According to HISS, tin on the indium site with added fluorine near the interface of a-HfO2 on a-In2O3 (within non-crystalline In2O3, 0.3 Å from interface no. 1) (remark: one site in one model; shallow levels aren't counted; includes a wider rearrangement of the stack; its depth differs with its charge) has a stable charge with the Fermi level at the VBM of amorphous In2O3 of 2 e and a stable charge with the Fermi level at the CBM of amorphous In2O3 of 0.00 e.